Simulation summary

When SiH2Br2 adsorbed on Mo(110) is calculated with detailed balance with unit sticking on rev-vdW-DF2 (remark: this method missed its lab check on binding energies; some starts fell apart, so it may be short-lived), the log10 of the desorption rate constant in s⁻¹ (200 °C) is -12.0, the log10 of the desorption rate constant in s⁻¹ (300 °C) is -7.0 and the log10 of the desorption rate constant in s⁻¹ (400 °C) is -3.5.